Computed values

CaNb2O6 (space group No. 12) / r²SCAN / stiffness matrix element C46: 12.9 GPa
Ca3Cu6As5 (space group Pmmn) / r²SCAN / bare plasma frequency ωpl: 2.97 eV / vF,rms: 4.60 ×10⁵ m/s / electrical resistivity times electron MFP: 27.7 ×10⁻¹⁶ Ω m² / lowest free-carrier plasma energy: 1.83 eV / maximum Drude plasma frequency: 3.70 eV / resistivity scaling figure of merit ρλ for the best axis: 17.7 ×10⁻¹⁶ Ω m²
BaSrPdO4 (space group No. 107) / r²SCAN / ħω_p (intraband, unscreened): 1.69 eV / smallest principal value of unscreened ħω_p: 0.18 eV / lowest plasmon excitation energy: 2.07 eV / photon-energy span of the clear window above the plasmon: 0.00 eV / solar energy absorption of an opaque layer: 70 % / daylight transmittance of a 10 nm film: 78 %
Zr3Ru2 (space group No. 123), Mössbauer signal from 99Ru nuclei / r²SCAN / average Mössbauer isomer shift (IS) referenced to ruthenium metal: -0.04 mm/s
MnAl3 (space group No. 139) / r²SCAN / average interband ε₂ between 800 and 2500 nm: 41
Ra2YbSnO6 (space group Fm-3m) / r²SCAN / modulus of the oxygen nuclear quadrupole coupling e²Qq/h: 4.72 MHz / highest ν_NQR(O): 1.41 MHz
Sc6TcTl2 (space group No. 189) / r²SCAN / 6p orbital population per Tl atom (occupied states): 2.8 / EF-referenced center of mass of the occupied Tl 6p partial DOS: -1.86 eV
Ce2PmSm3N6 (space group No. 12) / r²SCAN / ⟨V_Bader⟩(Ce): 17.6 Å3 / ⟨V_Bader⟩(Pm): 17.0 Å3 / ⟨V_Bader⟩(Sm): 16.6 Å3 / ⟨V_Bader⟩(N): 15.5 Å3
SrCu2Au3 (space group No. 191) / r²SCAN / ρλ along the worst axis: 13.2 ×10⁻¹⁶ Ω m²
CaPtAl6 (space group No. 123) / r²SCAN / stiffness matrix element C11: 145 GPa / stiffness matrix element C12: 35.5 GPa / stiffness matrix element C13: 69.5 GPa / stiffness matrix element C33: 132 GPa / stiffness matrix element C44: 49.7 GPa / stiffness matrix element C66: 37.4 GPa
Fe4Pd15Ag (space group P4/mmm) / r²SCAN / ⟨V_Bader⟩(Fe): 10.8 Å3 / ⟨V_Bader⟩(Pd): 15.6 Å3 / ⟨V_Bader⟩(Ag): 15.0 Å3
SbO2H5Cl6 (space group No. 15) / r²SCAN+rVV10 / stiffness matrix element C46: -1.2 GPa
Ni5SiB (space group No. 123) / r²SCAN / d ln μ/d ln V of the magnetic moment μ: 6.62 / incompressibility K: 242 GPa
LaMg8Ag4 (space group I4/mmm) / r²SCAN / ε′(633 nm): -14 / ε2 at 633 nm: 16
AgGeSbO5 (space group No. 15) / r²SCAN shifted to the HSE06 gap / long-wavelength refractive index: 1.91 / high-frequency dielectric constant ε∞: 3.64 / refractive index at 589 nm: 1.96 / long-wavelength refractive-index anisotropy: 0.028 / optical birefringence at 589 nm: 0.037 / lowest photon energy with direct absorption coefficient α_dir ≥ 1 μm⁻¹: 2.97 eV
TlEuW2O8 (space group C2/c) / r²SCAN / hole effective mass along the b axis: 2.0 mₑ / hole eff. mass (4° from a): 2.1 mₑ / hole effective mass at 4° from the normal to the ab plane: 2.6 mₑ